| Crystal | Case | Theory | Result |
|---|---|---|---|
| polar orthorhombic Hf0.5Zr0.5O2 (space group 29) with cation-site Sr at 6.25% and compensating O vacancies on 3.12% of the O sublattice | film orientation (111), +2% biaxial strain, Hf15Zr15Sr2O62 simulation cell, one quasi-random structure | r2SCAN+rVV10 | mean Zr bond length 2.143 Å |
| the 180° domain wall on (010) in polar orthorhombic (Pca21) ZrO2 | with the tetragonal pattern reversed and the polar layers in register, which is locally Pbca, strained across the polar axis by 0% along a and -3% along b | r2SCAN+rVV10 | mean zirconium bond length at the transition state of the moving domain wall 2.186 Å |